Within BLYP, CrGaMn2 (space group Fm-3m, No. 225) (-1.2% biaxial strain in the (001) plane) is found to have a D(E) averaged from about 0.2 eV below to about 0.2 eV above EF of 1.107 states/eV per atom, a mean carrier speed at the Fermi energy of 2.465 10⁵ m/s, a spin polarisation of the electronic states near the Fermi level of -41.63 % and a largest on-site spin moment of 3.321 μ_B. Pb3Si2 (space group R-3m, No. 166) was studied in DFT (PBEsol), where its D(E) averaged from about 0.2 eV below to about 0.2 eV above EF equals 0.165 states/eV per atom, its polycrystalline shear modulus in the Voigt-Reuss-Hill approximation equals 19.57 GPa, its modulus of elasticity (Hill average) equals 50.73 GPa, its single-crystal elastic constant C11 equals 71.03 GPa, its single-crystal elastic constant C12 equals 27.11 GPa and its single-crystal elastic constant C13 equals 24.63 GPa. Within r2SCAN meta-GGA, Ni2W (space group Immm, No. 71) (-1% biaxial strain in the (001) plane) is found to have a D(E) averaged from about 0.2 eV below to about 0.2 eV above EF of 0.557 states/eV per atom, a mean carrier speed at the Fermi energy of 4.383 10⁵ m/s, an energy relative to the unstrained structure of 3.891 meV/atom and an average in-plane stress (tensile positive) of -5.276 GPa. L1₂-ordered AgPt3 (-1% uniaxial strain along [110]) was studied in HSE06 hybrid DFT (remark: doubtful), where its D(E) averaged from about 0.2 eV below to about 0.2 eV above EF equals 0.637 states/eV per atom.